compound; symmetry; functional; enthalpy of formation [eV atom⁻¹]
Ir3Ni4SeTa2; I4/mmm, no. 139; r²SCAN+rVV10; -0.48